Calculated properties

[DD-PBE0] chlorine interstitial defect in amorphous In-Ga-Zn oxide of metal composition In:Ga:Zn = 3:2:1, at a site where it rests at charge -1 as a chloride ion, with Cl bonded to Ga at 2.41 Å, Zn at 2.63 Å, In at 2.68 Å, Fermi level at the conduction band minimum, against ½Cl2 (remark: a learned potential made the glass; not checked against measurements; one site in one model): energy of formation for charge state -1 = -1.13 eV
[RPBE] ZrSi (space group Cmcm), Zr-Si divacancy (remark: the same calculation in r2SCAN missed its lab check on diffusion in compounds; a lower path may exist): migration energy along the b axis = 2.75 eV, total diffusion barrier along the b axis including defect formation, at stoichiometry and 300 °C = 6.35 eV
[PBEsol on r2SCAN geometries] Sn (tin) (space group I4_1/amd), shear displacement by [001] across the (010) plane (remark: not checked against measurements): unstable stacking energy, atoms relaxed only perpendicular to the fault plane = 227 mJ/m²
[r2SCAN+rVV10] Si4O5N2 glass, one H2O molecule, at rest in the deepest energy well of a single cell, centered 2.3 Å from the closest atom of the undisturbed matrix, with a closest contact of 1.82 Å between H and O (remark: a learned potential made the glass; for the intact gas, which may also react with the glass): overall charge on the molecule by Bader partitioning = 0.01 e, greatest distance between bonded atoms of the molecule = 0.984 Å, Δr_max of the host atoms = 0.21 Å, glass deformation energy E_def = 0.63 eV
[HSE06] nitrogen substituting for oxygen near the interface of amorphous Al2O3 on amorphous InGaZnO4, within non-crystalline InGaZnO4, 0.2 Å from interface no. 1 (remark: one site in one model; a metastable level; the glass itself may hold the carrier; this method missed its lab check): thermodynamic transition level ε(+1/0) relative to the valence band maximum of amorphous InGaZnO4 = 2.02 eV, thermodynamic transition level ε(0/-1) relative to the valence band maximum of amorphous InGaZnO4 = 2.21 eV
[HSE06 on r2SCAN geometries] amorphous In-Ga-Zn oxide (In:Ga:Zn = 1:1:4), O atom (bonded to 4 Zn at 1.93 to 1.98 Å), defect-free, quenched sample 2 (remark: such values missed their lab check; a learned potential made the glass): C_Q(¹⁷O) = -2.34 MHz
[r2SCAN on HSE06 geometries] rutile tin dioxide (space group P4_2/mnm), Ga-for-Sn substitution (Ga_{Sn}), charge 0, spin 1/2, about C2v symmetry, nucleus: O with 2 Sn at 2.19 Å and 1 Ga at 2.20 Å, with the most spin (remark: in a test radical the isotropic part was over 25% off the all-electron value): isotropic hyperfine interaction with the oxygen-17 nucleus = -78.9 MHz, ¹⁷O dipolar hyperfine coupling T (A∥ = a_iso + 2T) = -101 MHz
[HSE06 on r2SCAN geometries] a-InGaZnO4 (cooling rate 270 K/ps), In atom (neighbours O at 2.00, 2.12, 2.13 and 2.18 Å; H at 1.93 Å; nearest metal Ga at 3.08 Å; 1.93 Å from the defect) at an O vacancy holding one H (charge 0; as H on metal; the missing O was bonded to 2 In and 1 Zn; nearest metals In at 1.8 Å, In at 2.0 Å, In at 2.6 Å, Ga at 3.2 Å and Ga at 3.3 Å) (remark: a learned potential made the glass; this form is never the stable one in HSE06): spin-up minus spin-down s-electron count in the atomic PAW sphere = 0.006 electrons, p-projected spin density integrated over the atomic PAW sphere = 0.008 electrons, d-orbital spin population in the atom's PAW sphere = 0.002 electrons